Calculated properties

Compound; System; Theory; Remark; Result
α-cristobalite SiO2(101) with 4.9 single silanols per nm²; etch step (*O)3Si(CF3) + HF(g) + H2O(g) → (*O)2SiF(CF3) + *OH + H2O(g) (HF breaking the Si-O back bond, with H2O as the proton's relay), 1.63 nm² cell; HSE06-D3(BJ)//r2SCAN+rVV10 with a CCSD(T) cluster correction; "r2SCAN+rVV10 missed its lab check on barriers; a lower path may exist; the saddle may be that of another motion"; "E(TS) − E(adsorbed reactants) 1.57 eV; E(TS) − E(separated reactants) 0.39 eV"
Si(110), with one H on each top Si atom; etch step (*Si)(*SiH)2SiH + HCl(g) → (*SiH)2SiHCl + *SiH (HCl breaking the Si-Si back bond), 1.25 nm² cell; HSE06-D3(BJ)//r2SCAN+rVV10; r2SCAN+rVV10 missed its lab check on barriers; "E(TS) − E(adsorbed reactants) 2.27 eV; E(TS) − E(separated reactants) 2.10 eV; reverse barrier 2.42 eV; ΔE‡_overall (maximum of E_j − E_i with state j after state i) 2.27 eV"